Simulation summary

| crystal | case | theory | remark | result |
|---|---|---|---|---|
| F on O's site in a stack of orthorhombic Hf0.5Zr0.5O2 between TiN(111) electrodes | 8.6 Å from the electrode's outer plane at interface 2, in the orthorhombic Hf0.5Zr0.5O2, at a site bonded to 2 Hf + 1 Zr, 6.3×10¹³ per cm² | r2SCAN | one site in one model | number of Bader electrons that the electrode gains from the defect 0.03; Bader charge of the F atom -0.82 e; length of the F atom's shortest bond, to Hf 2.15 Å |
| clean (-111)-oriented monoclinic HfO₂ surface | surface Hf atom (bonded to 6 O, and to Si of the adsorbate; 1.3 Å below the adsorbate-free surface's top heavy atom) beside reacted Si2H6 (split into SiH3 (on O) and SiH3 (on Hf)), areal coverage of 0.76 per square nanometer | r2SCAN+rVV10 | other products may be lower | shortest bond length Hf-O 2.05 Å; longest bond length Hf-O 2.25 Å; bond length Hf-Si (to the adsorbate) 2.86 Å |